First-principles data

According to GGA-PBEsol, the neutral point defect Mo_i in K2MoO3S (C2/m, monoclinic) (28-site supercell) has a net spin magnetization integrated over the cell of 2 μ_B.
At the WC level, the point defect Bi_Te (next to 2 Cd and 2 Hg) in ordered Cd0.8Hg0.2S0.6Te0.4 (Cm, monoclinic) (1 out of 6) (remark: doubtful: it includes the strain energy of another functional's geometry) shows a substitution energy of 1.42 eV.
According to PET-OMat-S (machine-learned potential), ordered ZrTa0.5Nb1.5N (Imma, orthorhombic) has a ΔEf of -0.87 eV/atom.
At the DFT-LDA level, the (100) surface of Cd6SSe4Te (C2) (6.5 Å film) (remark: doubtful: it includes the strain energy of another functional's geometry) shows a γ_surf of 0.44 J/m2.
According to r²SCAN, TiCoPtAl (I-4m2, tetragonal) has a N(E) within ~0.4 eV of EF of 0.476 states/eV per atom.
According to HSE, the (100) face of Au8Zn2Sn (C2/m, monoclinic) (slab thickness = 14.1 Å) has a work function of 4.62 eV.
According to r2SCAN+rVV10, the neutral point defect V_Mn in Mn2PdAu3 (Cmmm, orthorhombic) (vs. pure elements, 36 atoms/cell) (remark: doubtful: it includes the strain energy of another functional's geometry) has an E_form of 1.48 eV.
According to GGA-PBEsol, the point defect Li_Pd in Mg3PtPd2 (P4/mmm, tetragonal) (12.5% Li substitution) has a N(E) within ~0.4 eV of EF of 0.308 states/eV per atom.
According to HSE, the neutral point defect C_i in Ba8SrPt4 (P-1, triclinic) (vs. pure elements, 26 atoms/cell) (remark: doubtful: it includes the strain energy of another functional's geometry) has an E_form of 2.50 eV.
At the r²SCAN level, the neutral point defect O_i in Y6ZrO12 (R-3, rhombohedral) (38-site supercell) shows a maximum atomic displacement in the host lattice of 0.282 angstrom.
According to SOGGA, a neutral Nb-on-Mo antisite in NbWMoS6 (P3m1) (36-atom cell) has a N(E) within ~0.4 eV of EF of 0.349 states/eV per atom.
At the PET-MAD-S 1.6 (machine-learned potential) level, La2RuSi (R3m, rhombohedral) (remark: without LO-TO splitting) shows a highest Γ-point phonon frequency of 325 1/cm.
At the GGA-PBEsol level, the neutral point defect H_i in La2AsTe (R-3m, rhombohedral) (vs. pure elements, 28 atoms/cell) shows an E_form of -0.14 eV.
At the GGA-PBEsol level, the (11-20) surface of TiPdGe (P-6m2) (6.4 Å film) shows a calculated band gap Eg of 0.00 eV.
According to HSE, the neutral point defect V_Sn in SnGe14C (P3m1, trigonal) (64-site supercell) has a N(E) within ~0.4 eV of EF of 0.139 states/eV per atom.
At the r²SCAN level, the (010) face of WCrO4 (Cmmm, orthorhombic) (slab thickness = 13.4 Å) (remark: not the ground state) shows a ⟨dNN⟩ of 1.930 angstrom, a separation of the film's two opposite outermost atomic planes of 12.75 angstrom and a shortest interatomic distance of 1.901 angstrom.